Computed values

ScYO3 (space group P63cm)
functional: r²SCAN
in-plane electron effective mass m*ab: 0.66 m_0

PdTeBrCl (space group P-1)
functional: r2SCAN+rVV10
Bader volume averaged over Pd sites: 18.3 Å3
Bader volume averaged over Te sites: 24.7 Å3
Bader volume averaged over Br sites: 29.5 Å3
Bader volume averaged over Cl sites: 29.4 Å3

C8H5N4NaO4 (space group P-1)
functional: r2SCAN+rVV10
in-plane electron effective mass: 5.8 m_0
conduction-band density-of-states effective mass: 6.3 m_0
conduction band effective density of states Nc at 300 K: 3.9e+20 cm⁻³
energy separation between the two lowest conduction bands: 0.00 eV
effective mass of holes: 19 m_0
mh* (∥ layers): 16 m_0

In6AgCa (space group Cmmm)
functional: r²SCAN
second-order elastic constant C44: 1.3 GPa
second-order elastic constant C55: 21.9 GPa
second-order elastic constant C66: 1.7 GPa

RuYGe2 (space group P21/m)
functional: r²SCAN
second-order elastic constant C11: 197 GPa
second-order elastic constant C12: 89.0 GPa
second-order elastic constant C13: 69.7 GPa
second-order elastic constant C22: 155 GPa
second-order elastic constant C23: 93.7 GPa
second-order elastic constant C33: 214 GPa

Ga4CuMn2 (space group I4/mmm)
functional: r²SCAN
ΔEf: -0.10 eV/atom

AuCr2V3 (space group P4/mmm)
functional: r²SCAN
lightness (L*): 79
colour parameter a*: 0.00
yellowness (b*): -3
metric chroma C*ab: 3

Al6Ga12Mo (space group R-3)
functional: r²SCAN
Fermi-level DOS projected onto Mo 4d orbitals (per eV per Mo atom): 0.73
Fermi-level DOS projected onto Ga 4s orbitals (per eV per Ga atom): 0.080
Fermi-level DOS projected onto Ga 4p orbitals (per eV per Ga atom): 0.27
Fermi-level DOS projected onto Al 3p orbitals (per eV per Al atom): 0.18

YCuSnTeSe2 (space group Cmcm)
functional: r2SCAN+rVV10
conduction-band density-of-states effective mass: 1.0 m_0
conduction band effective density of states Nc at 300 K: 2.5e+19 cm⁻³
energy separation between the two lowest conduction bands: 0.26 eV
effective mass of holes: 0.48 m_0
hole density-of-states effective mass: 0.66 m_0
valence band effective density of states Nv at 300 K: 1.3e+19 cm⁻³

Ag2BaSiSeS3 (space group P1)
functional: r²SCAN
conduction-band density-of-states effective mass: 0.29 m_0
conduction band effective density of states Nc at 300 K: 3.8e+18 cm⁻³
energy separation between the two lowest conduction bands: 1.34 eV
effective mass of holes: 0.46 m_0
hole density-of-states effective mass: 0.46 m_0
valence band effective density of states Nv at 300 K: 7.9e+18 cm⁻³

La4SbP2 (space group Cmcm)
functional: r2SCAN+rVV10
ΔEf: -1.50 eV/atom

NiSc5Te2 (space group Pbam)
functional: r²SCAN
Sc 3d PDOS per atom integrated over occupied states: 2.0
DOS-weighted average of E − EF over occupied Sc 3d states: -1.77 eV
Ni 3d PDOS per atom integrated over occupied states: 8.8
DOS-weighted average of E − EF over occupied Ni 3d states: -2.61 eV
Te 5s PDOS per atom integrated over occupied states: 1.7
DOS-weighted average of E − EF over occupied Te 5s states: -13.08 eV